DFT results

TaWMoAs2P (space group Cm) by PBEsol (remark: doubtful: it includes the strain energy of another functional's geometry) → mixing energy relative to TaWMoP3 and TaWMoAs3 in the Amm2 structure 18.36 meV atom⁻¹